Computed values

We ran SevenNet-0 (machine-learned potential) on Mn2Fe2HfZrSi4 (space group C222, No. 21) (+5.4% shear deformation between [010] and [001]) (remark: doubtful: it relaxed to a cell whose proportions differ from the given one's by over 8%; without LO-TO splitting) and found that its highest zone-center phonon frequency is 500 cm⁻¹.
We ran DFT (PBEsol) on WAl2Cu (space group P4/mmm, No. 123) and found that its density is 8.914 g/cm³, its mean distance to the nearest neighbour is 2.631 Å, its lattice constant a is 2.721 Å, its lattice constant c is 7.583 Å and its mean distance from the Al site to its 12 nearest neighbours is 2.709 Å.